Task: estimate the PBE result for MgCdAl4O8 (F-43m) (-1.5% biaxial strain in the (001) plane).
Answer: energy difference ΔE with respect to the unstrained lattice 3.197 meV atom⁻¹ and average in-plane normal stress (+ tensile, − compressive) -3.226 GPa

Q: What does MACE-MPA-0 (machine-learned potential) give for Cd2PtZn (P4/mmm) (-2.4% biaxial strain in the (001) plane)?
A: The energy difference ΔE with respect to the unstrained lattice is 6.334 meV atom⁻¹ and the average in-plane normal stress (+ tensile, − compressive) is -2.239 GPa.

Q: What does MACE-MPA-0 (machine-learned potential) give for Ba2SrTi3O9 (P4mm) (+3% biaxial strain in the (100) plane)?
A: The energy difference ΔE with respect to the unstrained lattice is 11.87 meV atom⁻¹ and the average in-plane normal stress (+ tensile, − compressive) is 4.430 GPa.

Q: What does PBE+D3 give for ZnO (zinc oxide) (+0.75% uniaxial strain along [11-20])?
A: The energy difference ΔE with respect to the unstrained lattice is 0.245 meV atom⁻¹ and the σ_uniaxial (tensile > 0) is 0.948 GPa.

Task: estimate the PBE result for SnSi7C8 (P3m1) (+0.8% biaxial strain in the (0001) plane).
Answer: energy difference ΔE with respect to the unstrained lattice 2.190 meV atom⁻¹ and average in-plane normal stress (+ tensile, − compressive) 3.973 GPa

Q: What does AM05 give for YLuO3 (P3m1) (+0.8% uniaxial strain along [0001])?
A: The energy difference ΔE with respect to the unstrained lattice is 0.316 meV atom⁻¹ and the σ_uniaxial (tensile > 0) is 1.090 GPa.

Task: estimate the PET-MAD-S 1.6 (machine-learned potential) result for Ag7In3 (P3m1) (+1.6% uniaxial strain along [0001]).
Answer: energy difference ΔE with respect to the unstrained lattice 0.658 meV atom⁻¹ and σ_uniaxial (tensile > 0) 0.680 GPa

Task: estimate the GFN1-xTB (tight binding) result for InAlPAs (R3m) (-1% biaxial strain in the (0001) plane).
Answer: energy difference ΔE with respect to the unstrained lattice 1.589 meV atom⁻¹ and average in-plane normal stress (+ tensile, − compressive) -1.042 GPa

Q: What does PBEsol give for anatase-type ZrO2 (I41/amd) (-1.5% uniaxial strain along [001])?
A: The energy difference ΔE with respect to the unstrained lattice is 1.384 meV atom⁻¹ and the σ_uniaxial (tensile > 0) is -1.922 GPa.

Q: What does PBE give for rhombohedral Ba2BiTaO6 (+1% biaxial strain in the (0001) plane)?
A: The energy difference ΔE with respect to the unstrained lattice is 2.004 meV atom⁻¹ and the average in-plane normal stress (+ tensile, − compressive) is 2.150 GPa.

Task: estimate the PBEsol result for Y3ScO6 (R3) (+1% biaxial strain in the (10-10) plane).
Answer: energy difference ΔE with respect to the unstrained lattice 1.691 meV atom⁻¹ and average in-plane normal stress (+ tensile, − compressive) 2.234 GPa

Q: What does PBE give for LaYN2 (C2/m) (+0.75% shear strain between [010] and [001])?
A: The energy difference ΔE with respect to the unstrained lattice is 0.252 meV atom⁻¹ and the shearing stress is 0.641 GPa.

Task: estimate the MACE-MPA-0 (machine-learned potential) result for HfZr2NbO8 (P-4m2) (-3% biaxial strain in the (110) plane, other dimensions held).
Answer: energy difference ΔE with respect to the unstrained lattice 32.64 meV atom⁻¹ and average in-plane normal stress (+ tensile, − compressive) -16.27 GPa

Task: estimate the PET-OMat-S (machine-learned potential) result for NbMoO5 (Amm2) (+2.4% biaxial strain in the (001) plane).
Answer: energy difference ΔE with respect to the unstrained lattice 18.84 meV atom⁻¹ and average in-plane normal stress (+ tensile, − compressive) 8.665 GPa

Task: estimate the PBE result for TaNb3O8 (Cmmm) (+2% biaxial strain in the (001) plane, other dimensions held) (remark: doubtful).
Answer: energy difference ΔE with respect to the unstrained lattice 15.54 meV atom⁻¹

Q: What does PBE give for Sc2InGaO6 (P-3m1) (-1.5% uniaxial strain along [0001])?
A: The energy difference ΔE with respect to the unstrained lattice is 2.116 meV atom⁻¹ and the σ_uniaxial (tensile > 0) is -3.308 GPa.